First-principles data

At the r²SCAN level, the (103) surface of KRh2P2 (I4/mmm) (ending in Rh over P) shows a surface energy γ of 0.8 J/m2.
At the r²SCAN level, a dilute P impurity in tetragonal Ni2B (I4/mcm) (remark: it replaces B; with a chemical potential of -0.66 eV for the replaced atom) shows a solution energy relative to the elemental solute of -0.64 eV.
According to r²SCAN, an α-cristobalite SiO2(001) slab (terminated by O over Si, from the bulk band edges) has an electron affinity χ of 3.5 eV. When SiO2 (phase not stated) is measured, the electron affinity is 0.9 eV.
According to HSE, a monoclinic C6H12CaMnO12(10-1) slab (C2/c) (terminated by H (out of 3 H) over 2 H (out of 3 H) and C, from the bulk band edges) has an ionization potential of 6.1 eV.